Simulation summary

compound	space group	theory	electron band mass [m0]
Sn3S5Se	P31m	HISS	0.43